When wurtzite-structure GaN with 33.3% of its cation sites occupied by Sb (0 GPa, Ga32Sb16N48 quasirandom supercell, single configuration, one polar domain) is calculated with r2SCAN+rVV10 (remark: this method missed its lab check), the piezoelectric tensor component d31 is 1.1 pm/V and the piezoelectric tensor component d15 is -1.1 pm/V. We ran LDA on wz-GaN:Li,Ti with 12.5% Li and 25% Ti as percentages of all cation sites (0 GPa, Ga30Ti12Li6N48 quasirandom supercell, single configuration, one polar domain) (remark: the same calculation in r2SCAN+rVV10 missed its lab check) and found that its piezoelectric tensor component d31 is -3.9 pm/V and its piezoelectric tensor component d15 is -2.3 pm/V. We ran PBEsol on wurtzite-structure ZnS with 16.7% of its cation sites occupied by Ca (0 GPa, Zn40Ca8S48 quasirandom supercell, single configuration, one polar domain) (remark: not checked against measurements; uncertain, as one strain is very soft) and found that its piezoelectric tensor component d31 is -6.8 pm/V and its piezoelectric tensor component d15 is -7.6 pm/V. When Y–Ce co-doped polar o-phase Hf0.5Zr0.5O2 (Pca2_1) with Y on 12.5% and Ce on 6.25% of cation sites, compensated by vacancies on 3.12% of O sites (at zero stress, single quasirandom Hf13Zr13Y4Ce2O62 supercell without domain walls, tensor axes: 1 long axis, 3 along P (P = 0 in fluorite)) is calculated with HSE06 (remark: not checked against measurements; the polar phase is strongly distorted; a more distorted form of the stress-free polar phase is lower), the piezoelectric tensor component d31 is 1.6 pm/V, the piezoelectric tensor component d32 is -1.2 pm/V, the piezoelectric tensor component d15 is 2.4 pm/V and the piezoelectric tensor component d24 is 11.6 pm/V.